First-principles data

At the AM05 level, Ba1 Nb2 O6 Sr1 [Fm-3m, cubic] (at 7.5 gigapascals) shows a volume of 13 Å³ per atom.
At the rVV10 level, 1T-VSe2 [P-3m1, trigonal] (ε_[0001] = +1%, uniaxial) shows a volume of 21 Å³ per atom.
According to PBEsol, Ag1 Na1 S1 [P4/nmm, tetragonal] (remark: without LO-TO splitting) has a highest zone-center phonon frequency of 251 cm⁻¹.
At the PBEsol level, O8 Ta2 Ti1 V1 [Imm2, orthorhombic] shows a density of states within about 0.4 eV of the Fermi level of 0.394 states/eV per atom, a spin polarisation near the Fermi level of 69.10 %, a shear modulus (Hill average) of 101.6 GPa, a Young's modulus (Hill average) of 265.2 GPa, a highest zone-centre vibration of the computed cell of 774.7 cm⁻¹ and a largest spin moment on one atom of 1.706 μB.